{"compound": "dehydrated amorphous SiO2 with 1.4 free OH groups per nm² and strained, exposed Si atoms", "system": "(dimethylamino)trimethylsilane adsorbed, 1.45 nm² of surface per supercell", "method": "r2SCAN+rVV10", "remark": "one patch of a glass that a learned potential made; the slab has a lower form", "Δμ_z of the cell on adsorption, with z along the outward normal and positive meaning positive end outward [e Å]": 0.99, "ΔZPE for adsorption [eV]": 0.13, "ΔS_ads^harm at 250 °C, 1 bar [J/(mol K)]": -225}
{"compound": "a-Si3N4 slab terminated by NH2 (4.3 nm⁻²) and NH (4.3 nm⁻²)", "system": "tris(dimethylamino)silane adsorbed, 1.16 nm² of surface per supercell", "method": "r2SCAN+rVV10", "remark": "one patch of a glass that a learned potential made; the reference surface relaxed to a lower form; the slab has a lower form", "Δμ_z of the cell on adsorption, with z along the outward normal and positive meaning positive end outward [e Å]": 0.13, "ΔZPE for adsorption [eV]": 0.05, "ΔS_ads^harm at 250 °C, 1 bar [J/(mol K)]": -194}